## Al4C4SiV7 in Aem2, no. 39, dopants far apart
LAK results
density of states within about 0.4 eV of the Fermi energy: 0.515 states/eV per atom

## AsMnRu2 in P4/mmm, no. 123, H_{i}^×, 32-atom host supercell
r2SCAN results
density of states within about 0.4 eV of the Fermi energy: 0.506 states/eV per atom
near-EF spin polarization: 67.78 %
total magnetization of the cell: 31.21 Bohr magnetons

## EuI4La in C2/c, no. 15, Ti_{Eu}, 1 of 4 replaced
PBEsol results
remark: doubtful
density of states within about 0.4 eV of the Fermi energy: 0.417 states/eV per atom

## AlB2-type B2Zr, Ce_{Zr}, 1 of 8 replaced
PBEsol+SOC results
density of states within about 0.4 eV of the Fermi energy: 0.286 states/eV per atom

## Se4TiZr in P2/m, no. 10, Gd_{Zr}, 1 of 4 replaced
rVV10 results
density of states within about 0.4 eV of the Fermi energy: 0.249 states/eV per atom
near-EF spin polarization: 2.63 %
total magnetization of the cell: 6.903 Bohr magnetons
largest local magnetic moment (spin contribution): 6.890 Bohr magnetons

## Al3HfZr12 in P4/mmm, no. 123, Va_{Zr}^× (site 2 of 5), 32-atom host supercell
WC results
density of states within about 0.4 eV of the Fermi energy: 1.106 states/eV per atom

## Zr6ZnN in P-1
r2SCAN results
density of states within about 0.4 eV of the Fermi energy: 0.769 states/eV per atom

## Ta2CrS6 in C2/m, neutral S vacancy (next to 2 Cr and 1 Ta), 36-atom cell
r²SCAN+rVV10 results
density of states within about 0.4 eV of the Fermi energy: 0.223 states/eV per atom
near-EF spin polarization: -16.96 %
total magnetization of the cell: 11.32 Bohr magnetons
largest local magnetic moment (spin contribution): 3.026 Bohr magnetons

## alpha-Al3Y, Ga_{Al}, 1 of 18 replaced
PBEsol results
density of states within about 0.4 eV of the Fermi energy: 0.340 states/eV per atom

## NbNi4Rh2W in Cmmm, no. 65
PBEsol results
density of states within about 0.4 eV of the Fermi energy: 0.926 states/eV per atom
mixing enthalpy with respect to P4/mmm WRhNi2 and P4/mmm NbRhNi2: 6.404 meV per atom

## Ge2LaMgRh in I-4m2, no. 119
OFR2 results
density of states within about 0.4 eV of the Fermi energy: 0.526 states/eV per atom

## Nb5OSe in Cmmm, no. 65
r²SCAN+rVV10 results
density of states within about 0.4 eV of the Fermi energy: 0.664 states/eV per atom

## Ca3In12Sn in P4/mmm, no. 123, Mg_{In} (site 3 of 5), 1 of 24 replaced
r2SCAN results
density of states within about 0.4 eV of the Fermi energy: 0.449 states/eV per atom

## C15 Co2Nb in Fd-3m, no. 227, Rh_{Co}, 1 of 16 replaced
HSE06 results
density of states within about 0.4 eV of the Fermi energy: 0.873 states/eV per atom

## NPuTe in P4/nmm, no. 129, Sb_{Te}, x_Sb = 25%
rVV10 results
density of states within about 0.4 eV of the Fermi energy: 1.437 states/eV per atom
near-EF spin polarization: 77.08 %
total magnetization of the cell: 16.34 Bohr magnetons
largest local magnetic moment (spin contribution): 3.764 Bohr magnetons

## AgCu2Sr3Zn3 in P-62c, no. 190
HSE12s results
density of states within about 0.4 eV of the Fermi energy: 0.516 states/eV per atom

## Ni6Si4Zr in P-6m2, no. 187, Ga_{Si} (6-fold site), 1 of 12 replaced
LDA results
density of states within about 0.4 eV of the Fermi energy: 0.514 states/eV per atom

## S8SnZr4 in R-3m, no. 166
LDA results
density of states within about 0.4 eV of the Fermi energy: 0.402 states/eV per atom

## CHf3N2 in P4/mmm, no. 123
rMS-RPBEl results
density of states within about 0.4 eV of the Fermi energy: 0.242 states/eV per atom

## Al2NiRu2 in I4mm, no. 107, Va_{Al}^× (8-fold site), 25-atom host supercell
PBEsol results
density of states within about 0.4 eV of the Fermi energy: 1.088 states/eV per atom

## HfPd3Te10V in P1, no. 1, Va_{Te}^× (site 5 of 10), 30-atom host supercell
PBEsol results
density of states within about 0.4 eV of the Fermi energy: 0.520 states/eV per atom
near-EF spin polarization: 10.59 %
total magnetization of the cell: 1.21 Bohr magnetons
largest local magnetic moment (spin contribution): 0.863 Bohr magnetons

## ZrTi4Ir in C2/m, Hf substituting for Ti (13-fold site), 1 in 24
PBEsol results
density of states within about 0.4 eV of the Fermi energy: 1.216 states/eV per atom

## SrCu2O3 in Cmmm, Co substituting for Cu, 25% Co
PBEsol results
density of states within about 0.4 eV of the Fermi energy: 0.527 states/eV per atom
near-EF spin polarization: -53.27 %
total magnetization of the cell: 1.995 Bohr magnetons
largest local magnetic moment (spin contribution): 1.453 Bohr magnetons

## Au2Ti in I4/mmm, no. 139, Fe_{Au}, 1 of 18 replaced
PBEsol results
density of states within about 0.4 eV of the Fermi energy: 0.541 states/eV per atom
total magnetization of the cell: 0.000 Bohr magnetons
largest local magnetic moment (spin contribution): 0.000 Bohr magnetons

## CaCuGe2Pt in I-4m2, no. 119
HSE06 results
density of states within about 0.4 eV of the Fermi energy: 0.362 states/eV per atom

## CoCrGe in P6_3/mmc, no. 194, Al_{Ge}, 1 of 12 replaced
r²SCAN+rVV10 results
density of states within about 0.4 eV of the Fermi energy: 0.564 states/eV per atom
near-EF spin polarization: 23.25 %
total magnetization of the cell: 39.35 Bohr magnetons
largest local magnetic moment (spin contribution): 2.854 Bohr magnetons

## Ba2Ir2SiSn in P4mm, no. 99, Sb_{Sn}, 1 of 4 replaced
HISS results
density of states within about 0.4 eV of the Fermi energy: 0.462 states/eV per atom

## C2Ge3Si7 in Cm, no. 8
LDA results
density of states within about 0.4 eV of the Fermi energy: 0.077 states/eV per atom

## Al2CuO4 spinel, Cl_{O}, x_Cl = 12.5%
r2SCAN results
density of states within about 0.4 eV of the Fermi energy: 0.179 states/eV per atom
near-EF spin polarization: -80.88 %
total magnetization of the cell: 1 Bohr magnetons
largest local magnetic moment (spin contribution): 0.458 Bohr magnetons

## As2SbSn in R3m, no. 160, Cd_{Sb}, 1 of 7 replaced
rVV10 results
remark: doubtful: the average over energy may be far from the value at the Fermi level itself, and can even change the other way
density of states within about 0.4 eV of the Fermi energy: 0.460 states/eV per atom

## Ga3VZn3 in R-3m, no. 166
MS-B86bl results
density of states within about 0.4 eV of the Fermi energy: 0.283 states/eV per atom

## C8Ta5Ti3 in R3m, no. 160, P_{C} (site 2 of 8), x_P = 12.5%
r2SCAN results
density of states within about 0.4 eV of the Fermi energy: 0.346 states/eV per atom